Computed values

| Compound | System | Theory | Si-I distance at the transition state (a bond that the reaction forms) [Å] | Scissile I–C bond length in the transition structure [Å] |
|---|---|---|---|---|
| H-Si(111) surface with each top Si atom singly terminated | etch step (*Si)3Si• + CF3I(g) → (*Si)3SiI + CF3(g) (the dangling bond taking I from CF3I), 1.15 nm² cell | r2SCAN+rVV10 | 2.81 | 2.35 |